DFT results

Compound & Space group & Method & Result \\
\hline
CaBiVO$_5$ & P2$_1$/c & r2SCAN & nearest-neighbour V–O distance 1.68 angstrom; nearest-neighbour Bi–O distance 2.11 angstrom; nearest-neighbour Ca–O distance 2.30 angstrom \\
Ni(NO$_3$)$_3$ & Ima2 & r2SCAN+U & product of resistivity and electron mean free path along the least favourable axis 135 ×10⁻¹⁶ Ω m²; current spin polarization 100 % \\
BaSO$_4$ & Cmcm & r2SCAN + spin-orbit coupling & magnitude of the valence-band spin splitting 0.00 meV; linear-in-k valence-band spin-splitting parameter 0.00 eV Å; spin-splitting energy ΔE (CB) 0.00 meV; conduction band spin splitting parameter α$_c$ 0.00 eV Å \\
AgGaSnTe4 & I-4 & r2SCAN shifted to the HSE06 gap + spin-orbit coupling & refractive index at 589 nm (E ⊥ c) 3.76; real part of the refractive index for E ∥ c at 589 nm 3.81 \\
Pd6GeBi & P4/mmm & r2SCAN & average volume per atom 16 Å^3/atom \\
Sc4Rh3 & R-3m & r2SCAN & scandium 3d occupation number per atom 1.8; occupied Sc 3d band centre relative to E$_F$ -2.10 eV; rhodium 4d occupation number per atom 8.5; occupied Rh 4d band centre relative to E$_F$ -2.71 eV \\
V$_3$TeI$_4$Br$_3$ & P1 & r2SCAN+U+rVV10 & nearest-neighbour V–Br distance 2.54 angstrom; nearest-neighbour V–Te distance 2.67 angstrom; nearest-neighbour V–I distance 2.72 angstrom \\
Sc5PTe5 & C2/m & r2SCAN+rVV10 & volume-normalized absorption cross section of a small nanosphere in water (400–700 nm) 11 μm²/μm³; volume-normalized absorption cross section of a small nanosphere in water (700–1350 nm) 6.9 μm²/μm³ \\
Pd$_9$Ga$_2$Sb & P4/mmm & r2SCAN & Bader partial charge averaged over Pd sites -0.23 e; Bader partial charge averaged over Ga sites 0.68 e; Bader partial charge averaged over Sb sites 0.70 e \\
Y3RhPt2 & Cmmm & r2SCAN & bare intraband plasma frequency ħω_p 6.07 eV; lowest bare plasma energy over all polarisations 5.99 eV; energy of the lowest plasmon mode 10.70 eV; negative of the ratio of the real to the imaginary part of the permittivity at 633 nm 0.48; solar absorptivity of the opaque material 38 %; daylight transmission at 10 nm thickness 42 % \\
Y$_3$Ni$_7$Al$_2$ & R$\bar{3}$m & r2SCAN & yttrium 4d occupation number per atom 2.3; occupied Y 4d band centre relative to E$_F$ -2.50 eV; nickel 3d occupation number per atom 8.9; occupied Ni 3d band centre relative to E$_F$ -2.03 eV; aluminum 3p occupation number per atom 2.4; occupied Al 3p band centre relative to E$_F$ -3.60 eV \\
Pd$_4$Pt$_2$Bi & C2/m & r2SCAN & interband ε$_2$ averaged over 800–2500 nm 66 \\
BaAuSe3 & P21/m & r2SCAN+rVV10 & theoretical SOC-corrected band gap 0.00 eV \\
Ti2NbAlC & P4/mmm & r2SCAN & nearest-neighbour Ti–C distance 2.05 angstrom; nearest-neighbour Nb–C distance 2.20 angstrom; nearest-neighbour Nb–Al distance 2.90 angstrom \\
La8AuIn2 & C2/m & r2SCAN & Bader partial charge averaged over La sites 0.70 e; Bader partial charge averaged over Au sites -2.12 e; Bader partial charge averaged over In sites -1.74 e \\
SrCaPtAg & F$\bar{4}$3m & r2SCAN & ε″ (interband, 0.5 eV) 16; ε″ (interband, 0.75 eV) 6.5; ε″ (interband, 1 eV) 7.3; ε″ (interband, 1.25 eV) 9.9; ε″ (interband, 1.5 eV) 15; ε″ (interband, 2 eV) 14 \\
Ga$_2$CrMoO$_6$ & C2/c & r2SCAN+U & magnetization M 0.0 Bohr magnetons per atom \\
SrPd$_2$SiAs & I4mm & r2SCAN & average volume per atom 19 Å^3/atom \\
Ba$_3$CaAl$_8$ & R3m & r2SCAN & bare intraband plasma frequency ħω_p 4.48 eV; lowest bare plasma energy over all polarisations 4.38 eV; energy of the lowest plasmon mode 11.47 eV; negative of the ratio of the real to the imaginary part of the permittivity at 633 nm 0.46; solar absorptivity of the opaque material 36 %; daylight transmission at 10 nm thickness 24 % \\
Mg$_4$IrCu & I422 & r2SCAN & Re ε$_r$ at 633 nm wavelength -6.1; imaginary part of the dielectric function at 633 nm 15 \\
PaVI$_6$ & P$\bar{3}$1m & HSE06 & maximum magnitude of the atomic-sphere moment μ(V) 2.65 μB; maximum magnitude of the atomic-sphere moment μ(Pa) 0.95 μB \\
YCmCl$_6$ & C2 & r2SCAN+rVV10 shifted to the HSE06 gap & long-wavelength index of refraction 1.74; ε$_{inf}$ 3.01; refractive index at a wavelength of 589 nm 1.76; long-wavelength birefringence 0.037; double refraction for 589 nm light 0.040; Abbe no. 40 \\
Ru$_2$CrSb & Fm$\bar{3}$m & r2SCAN & PDOS(E$_F$) of ruthenium 4d orbitals per eV per atom of Ru 0.81; PDOS(E$_F$) of chromium 3d orbitals per eV per atom of Cr 1.25; PDOS(E$_F$) of antimony 5s orbitals per eV per atom of Sb 0.007; PDOS(E$_F$) of antimony 5p orbitals per eV per atom of Sb 0.098 \\
C18H10F4 & P-1 & r2SCAN+rVV10 & electron DOS mass m$_{de}$ 3.9 mₑ; N$_C$ (300 K) 1.9e+20 per cm³; energy of the next conduction band above the lowest one 0.79 eV; effective mass of holes 3.1 mₑ; valence-band density-of-states effective mass 5.3 mₑ; N$_v$ at 300 K 3.1e+20 per cm³ \\
BiCl & C2/m & r2SCAN+rVV10 & bismuth 6s occupation number per atom 1.9; occupied Bi 6s band center relative to the valence band maximum -10.46 eV; bismuth 6p occupation number per atom 2.6; chlorine 3p occupation number per atom 5.4; occupied Cl 3p band center relative to the valence band maximum -3.68 eV \\
Tm$_3$Ni$_6$Ga$_2$ & Im$\bar{3}$m & r2SCAN & volume-normalized absorption cross section of a small nanosphere in water (400–700 nm) 18 μm²/μm³; volume-normalized absorption cross section of a small nanosphere in water (700–1350 nm) 4.4 μm²/μm³ \\
Cs2MnVBr6 & Fm-3m & r2SCAN+U+rVV10 & average volume per atom 31 Å^3/atom \\
Pt6In5B2 & P-62m & r2SCAN & Fermi-level density of states 0.21 per eV per atom \\
Y2Cu6Zn & P-3m1 & r2SCAN & principal EFG component V$_{zz}$ at the Y site -0.58 ×10²¹ V/m²; η$_Q$(Y) 0.00; principal EFG component V$_{zz}$ at the Cu site 2.21 ×10²¹ V/m²; η$_Q$(Cu) 0.18; Cu quadrupolar coupling constant C$_Q$ (absolute value) 11.8 MHz; frequency of the uppermost Cu NQR line 5.91 MHz \\
Pt$_2$NiGa & P4/mmm & r2SCAN & formation energy -0.5 eV/atom \\
TiNb$_3$O$_2$Cl$_7$ & C2/c & r2SCAN+U & absolute difference between majority- and minority-spin VBM energies 0.00 eV; spin splitting between the conduction band edges 0.12 eV \\
Cr$_3$SBr$_4$Cl$_3$ & P3m1 & r2SCAN+U+rVV10 shifted to the HSE06 gap & refractive index at 589 nm (E ⊥ c) 2.42; real part of the refractive index for E ∥ c at 589 nm 2.25 \\